r²SCAN on HSE06 geometries run on Si, hydrogen interstitial next to substitutional gold, 0 charge state, spin-1, near-Cs symmetry (remark: the ground state is unsure) finished: total spin population on the Au atoms = 0.29 electrons, total spin population on the H atoms = 0.05 electrons, total spin population on the Si atoms = 1.67 electrons